Calculated properties

- trigonal HfSnS4 (space group P3m1), -1.5% biaxial strain in the (0001) plane: r2SCAN+D3(BJ) lattice constant a 3.585 Å, lattice constant c 11.98 Å, density 5.298 g/cm³, mean distance to the nearest neighbour 2.537 Å, shortest distance from S to its first shell of neighbours 2.526 Å, longest distance from S to its first shell of neighbours 2.549 Å
- GaScIn2N4 (space group Cm): hybrid DFT (HSE06) lattice constant a 10.52 Å, lattice constant b 3.195 Å, lattice constant c 5.526 Å, density 7.263 g/cm³, mean distance to the nearest neighbour 2.198 Å, β of the conventional cell 99.83 °
- orthorhombic Cd2Ag3 (space group Immm), -4.5% uniaxial strain along [001]: DFT (r2SCAN) lattice constant a 2.955 Å, lattice constant b 4.300 Å, lattice constant c 14.31 Å, density 10.02 g/cm³, mean distance to the nearest neighbour 2.832 Å, shortest distance from Cd to its first shell of neighbours 2.827 Å
- rhombohedral Ba2AgCu (space group R3m): DFT (r2SCAN) lattice constant a 4.637 Å, lattice constant c 25.12 Å, density 4.749 g/cm³, mean distance to the nearest neighbour 3.042 Å, shortest distance from Ba to its first shell of neighbours 3.405 Å, longest distance from Ba to its first shell of neighbours 3.412 Å
- tetragonal SrNiRuGe2 (space group I-4m2), -1.5% biaxial strain in the (001) plane: DFT (r2SCAN) lattice constant a 4.016 Å, lattice constant c 11.41 Å, density 7.086 g/cm³, mean distance to the nearest neighbour 2.558 Å, shortest distance from Ru to its first shell of neighbours 2.387 Å, longest distance from Ru to its first shell of neighbours 2.387 Å
- rhombohedral Ca2PI (space group R3m): DFT (r2SCAN) lattice constant a 4.270 Å, lattice constant c 23.04 Å, density 3.259 g/cm³, mean distance to the nearest neighbour 2.982 Å
- hexagonal magnesium carbodiimide (space group P63/mmc), -3.6% uniaxial strain along [1-100]: hybrid DFT (HSE06) lattice constant a 3.190 Å, lattice constant c 9.443 Å, density 2.510 g/cm³, mean distance to the nearest neighbour 1.454 Å, shortest distance from N to its first shell of neighbours 1.220 Å, longest distance from N to its first shell of neighbours 1.220 Å
- TiPtS2Se2 (space group P-3m1): r2SCAN+D3(BJ) lattice constant a 3.538 Å, lattice constant c 11.24 Å, density 6.336 g/cm³, mean distance to the nearest neighbour 2.466 Å, shortest distance from Se to its first shell of neighbours 2.546 Å, longest distance from Se to its first shell of neighbours 2.546 Å
- tetragonal Ca10CuAg (space group I4/mmm), -2.4% biaxial strain in the (110) plane: DFT (r2SCAN) lattice constant a 5.297 Å, lattice constant c 29.89 Å, density 2.267 g/cm³, mean distance to the nearest neighbour 3.411 Å, shortest distance from Ag to its first shell of neighbours 3.148 Å, longest distance from Ag to its first shell of neighbours 3.148 Å
- monoclinic K2HfF4BrCl (space group Cm), at 1.5 GPa: DFT (r2SCAN) lattice constant a 12.03 Å, lattice constant b 6.043 Å, lattice constant c 4.979 Å, density 4.121 g/cm³, mean distance to the nearest neighbour 2.267 Å, shortest distance from K to its first shell of neighbours 2.675 Å
- CsCl-type rhodium aluminide, +2% biaxial strain in the (111) plane: DFT (r2SCAN) lattice constant a 3.005 Å, density 7.954 g/cm³, mean distance to the nearest neighbour 2.545 Å, shortest distance from Al to its first shell of neighbours 2.545 Å, longest distance from Al to its first shell of neighbours 2.621 Å, strain normal to the (111) plane -1.294 %; vs expt.: unstrained RhAl (B2, Pm-3m): a = 2.981 Å; unstrained RhAl (Pm-3m): density = 8.1 g/cm³ (X-ray)
- orthorhombic Ti2NbNi (space group Cmmm): DFT (r2SCAN) lattice constant a 4.367 Å, lattice constant b 4.368 Å, lattice constant c 6.437 Å, density 6.689 g/cm³, mean distance to the nearest neighbour 2.675 Å, mean distance from Ni to its 8 nearest neighbours 2.636 Å
- tetragonal Mg5ZnO6 (space group P4/mmm): DFT (r2SCAN) lattice constant a 2.978 Å, lattice constant c 12.63 Å, density 4.196 g/cm³, mean distance to the nearest neighbour 2.095 Å
- tetragonal HfRu2P2 (space group I4/mmm): DFT (r2SCAN) lattice constant a 3.955 Å, lattice constant c 9.244 Å, density 10.17 g/cm³, mean distance to the nearest neighbour 2.403 Å
- monoclinic BiSbSeTe2 (space group P2/m), -1.5% uniaxial strain along [010]: r2SCAN+D3(BJ) lattice constant a 7.397 Å, lattice constant b 4.182 Å, lattice constant c 10.60 Å, density 6.943 g/cm³, mean distance to the nearest neighbour 2.994 Å, shortest distance from Bi to its first shell of neighbours 3.035 Å
- triclinic SnPbAuI7 (space group P1): DFT (r2SCAN) lattice constant a 4.659 Å, lattice constant b 7.613 Å, lattice constant c 12.42 Å, density 5.743 g/cm³, mean distance to the nearest neighbour 2.881 Å